{"compound": "the aqueous cleavage of the Ge-N bond of GeF3-NHGe(OH)3 (a cluster model of the oxidised surface of a nitride of Ge) by H2O2 (keeping its O-O bond)", "system": "3 further explicit waters, etchant at 1 mol/L, associative path", "method": "ωB97M-V/SMD//B3LYP-D4", "remark": "this method missed its lab check; no saddle was found, so a constrained structure stands in for it", "G(TS6, Ge-N breaking) − G(separated reactants) at 25 °C [kJ mol⁻¹]": 3.5}